Calculated properties

Crystal & System & Functional & Remark & E(0/-1) − E_V, with E_V of Si [eV] & Distance of the (0/-1) trap level below E_C of Si [eV] & 0/-1 trap level above the valence band edge of amorphous SiO2 [eV] & Conduction band minimum of amorphous SiO2 minus the (0/-1) charge transition level [eV] & E(0/-2) − E_V, with E_V of Si [eV] & Distance of the (0/-2) trap level below E_C of Si [eV] \\
\hline
O_i close to the Si(001)–SiO2 boundary & 0.4 Å on the Si side of interface 1, coordinated by 2 Si at charge +2 and by 2 Si at charge -2 & HSE06 hybrid DFT & one site in one model; one charge is only metastable; includes a wider rearrangement of the stack; its rebonding leaves an atom further out short of a bond; the defect moves or rebonds away from this site; this method missed its lab check & 3.30 & -2.17 & 6.90 & 0.57 & 2.29 & -1.17 \\